Computed values

Compound & Space group & Method & Result \\
\hline
CsCl-type LaIn & Pm-3m & r2SCAN meta-GGA & volume 31.0 Å³/atom \\
diamond (C), doped with 10^20.05 cm⁻³ B, grown at 1700 °C & - & HSE (25% exact exchange, 33% in cubic BN) defect energies in mass action & log10 of the holes per cm³ 18.89; log10 of the solubility per cm³ 19.82; supersaturation 0.175 eV \\